DFT results

Task: estimate the rev-vdW-DF2//r2SCAN+rVV10 result for the reaction Ru(EtCp)2 → C14H17Ru* + H* (by C-H scission; Ru(EtCp)2 = bis(ethylcyclopentadienyl)ruthenium) at a full inhibitor layer of isopropanol (bound by iPrOH → C3H7O* + ½ H2; 3.8 per nm²) on bare Ru(0001) (1.57 nm² cell) (remark: not checked against measurements; the inhibitors move aside, over an unknown barrier).
Answer: reaction energy with the products still adsorbed, referenced to the separated reactants 0.13 eV

Q: What does rev-vdW-DF2 give for HCOOH* dissociation to COOH* + H* on O/Mo(110) with 6.2 O atoms/nm² (1.12 nm² cell) (remark: not checked against measurements; the layer rearranges into a higher form than its reference, and a lower one may exist)?
A: The reaction energy with each species adsorbed separately is -0.48 eV.